DFT results

- electron-impact ion-pair formation from gas-phase MgCl(SH) yielding MgCl⁺ and SH⁻: PBE0-D3(BJ)//ωB97X-D3(BJ) (remark: not checked against measurements) thermochemical threshold energy at 0 K 9.05 eV
- the gas-phase dissociative ionization e⁻ + BBr3(OMe2) → BBr2(OMe2) + Br⁺ + 2 e⁻: ωB97M-V//ωB97X-D3(BJ) (remark: not checked against measurements) thermochemical threshold energy at 0 K 15.82 eV
- wurtzite AlN with In on 4.17% of the cation sites, stress-free, one quasi-random Al46In2N48 cell, lowest unconstrained path found for polarization reversal in 48 formula units: DFT (LDA) (remark: not checked against measurements) switching barrier 91.3 meV per formula unit
- bare Co(0001), reaction Ru(tmm)(CO)3 → C7H5O3Ru* + H* (by C-H scission; Ru(tmm)(CO)3 = tricarbonyl(trimethylenemethane)ruthenium), 0.84 nm² cell: RPBE//r2SCAN+rVV10 (remark: r2SCAN+rVV10 missed its lab check on barriers; the adsorbed molecule has a nearly broken bond) activation barrier (from the adsorbed state) 0.74 eV
- a-SiO$_2$ (4.1 OH/nm²), reaction [C4H9O3P]H* + Hf(NEtMe)4 → [C4H9O3P]Hf(NEtMe)3* + HNEtMe (Hf(NEtMe)4 = tetrakis(ethylmethylamido)hafnium) at a full inhibitor layer of butylphosphonic acid (bound by BuPO3H2 + OH* → PC4H10O3* + H2O; 3.4 per nm²), 1.45 nm² slab cell, gas phase at 10 Pa: transition-state theory on ωB97M-V//r2SCAN+rVV10 (remark: not checked against measurements; a chelated product may be lower; from a constrained structure, not a true saddle; one patch of a glass that a learned potential made; the slab has a lower form; the top may be a constrained point on the way into the layer; with estimated vibrations) log10 of the reverse rate constant in s⁻¹ (250 °C) -4.4
- β-Si$_3$N$_4$(0001) (NH$_2$: 6.0 nm⁻², NH: 6.0 nm⁻²), band of the antisymmetric deformation of SiH3 bonded to N (2 modes per cell) at the reacting site after the step N-H* + SiH3(NiPr2) → N-SiH3* + HNiPr2, cell area 1.5 nm²: r2SCAN+rVV10 (remark: not checked against measurements; the product may have lower forms) infrared intensity (per cell, field normal to the surface) 48 km/mol
- bare Ru(0001) surface, reaction [C4H9S]* + Hf(OtBu)4 → OtBu* + [C4H9S]Hf(OtBu)3 (Hf(OtBu)4 = tetrakis(tert-butoxo)hafnium) at a full inhibitor layer of butanethiol (bound by BuSH → C4H9S* + ½ H2; 5.7 per nm²), 1.57 nm² slab cell, gas phase at 10 Pa: transition-state theory on optB88-vdW//r2SCAN+rVV10 (remark: not checked against measurements; a surface atom is drawn up, over an unknown barrier; an inhibitor lifts off the surface, over an unknown barrier; from a constrained structure, not a true saddle; with estimated vibrations) log10 of the rate constant of the reaction from the adsorbed state in s⁻¹ (250 °C) -62.9
- amorphous phase of In-Ga-Zn-O with 1:3:6 cation stoichiometry, O atom (bonded to 2 In, 1 Ga and 1 Zn; 2.98 Å from the defect) at an O vacancy (charge 0; the missing O was bonded to 1 In, 2 Ga and 1 Zn; nearest metals Ga at 1.6 Å, Ga at 1.7 Å, Zn at 1.8 Å, In at 2.8 Å and Ga at 3.2 Å): HSE06 on r2SCAN geometries (remark: such values missed their lab check; a learned potential made the glass) quadrupole coupling C_Q of ¹⁷O -2.72 MHz